LAK with a full core hole on r²SCAN geometries run on non-crystalline In–Ga–Zn oxide with [In]:[Ga]:[Zn] = 1:1:2, O atom (of a hydroxyl; neighbours Zn at 1.97 Å (which has 4 O), In at 2.13 Å (6 O); H at 0.986 Å; 0.99 Å from the defect) at interstitial H (charge +1; as a hydroxyl; nearest metals Zn at 2.6 Å, In at 2.6 Å, In at 2.8 Å, Zn at 2.8 Å and Ga at 3.0 Å) (remark: such values missed their lab check; a learned potential made the glass) finished: shift of the onset of the O K-edge absorption (relative to the same atom without the defect) = 1.62 eV, shift of the centroid of the O K-edge absorption (relative to the same atom without the defect) = 1.25 eV
r²SCAN with a full core hole run on non-crystalline In–Ga–Zn oxide with [In]:[Ga]:[Zn] = 2:1:1, O atom (neighbours Zn at 2.00 Å (which has 3 O), In at 2.06 Å (5 O), In at 2.11 Å (5 O); 2.92 Å from the defect) at an O vacancy (charge 0; the missing O was bonded to 3 In and 1 Zn; nearest metals Zn at 1.8 Å, In at 1.9 Å, In at 2.1 Å, In at 2.2 Å and In at 3.6 Å) (remark: such values missed their lab check; a learned potential made the glass; includes a lasting rearrangement of the glass) finished: shift of the onset of the O K-edge absorption (relative to the same atom without the defect) = -1.14 eV, shift of the centroid of the O K-edge absorption (relative to the same atom without the defect) = 0.09 eV
r²SCAN with a full core hole run on melt-quenched amorphous InGaZnO₄ (quench rate 270 K/ps), O atom (of a hydroxyl; neighbours Ga at 1.93 Å (which has 4 O), Ga at 2.05 Å (5 O), In at 2.57 Å (5 O); H at 0.982 Å; 0.98 Å from the defect) at interstitial H (charge +1; as a hydroxyl; nearest metals Ga at 2.3 Å, Ga at 2.5 Å, In at 3.2 Å, Ga at 3.4 Å and In at 3.5 Å) (remark: such values missed their lab check; a learned potential made the glass; includes a lasting rearrangement of the glass) finished: shift of the onset of the O K-edge absorption (relative to the same atom without the defect) = 1.69 eV, shift of the centroid of the O K-edge absorption (relative to the same atom without the defect) = 0.78 eV
r²SCAN with a full core hole run on amorphous form of In₂O₃, O atom (of those within 4 Å) whose 1s level changes most at an O vacancy (charge 0) (remark: such values missed their lab check; a learned potential made the glass; most sites may ionize in a larger cell; some sites aren't minima in HSE06; some sites include a lasting rearrangement of the glass) finished: shift of the onset of the O K-edge absorption (relative to the same atom without the defect, mean over 12 sites) = -0.27 eV, shift of the onset of the O K-edge absorption (relative to the same atom without the defect, lowest of 12 sites) = -0.80 eV, shift of the onset of the O K-edge absorption (relative to the same atom without the defect, highest of 12 sites) = 0.23 eV, scatter (1σ) of the shift of the onset of the O K-edge absorption (over 12 sites) = 0.29 eV, shift of the onset of the O K-edge absorption (relative to the same atom without the defect, mean over the 5 sites where it's bonded to 3 In) = -0.32 eV, shift of the onset of the O K-edge absorption (relative to the same atom without the defect, mean over the 7 sites where it's bonded to 4 In) = -0.23 eV